Computed values

corundum-type Ti2O3 in R-3c (wavelength: 1000, thickness: 10) was studied in r2SCAN, where its flat-surface solar absorptance equals 48 %, its visible light transmittance of a film 10 nm thick equals 53 %, its width of the hyperbolic energy window equals 0.49 eV and its reflectance difference between polarizations at 1000 nm equals 3 points.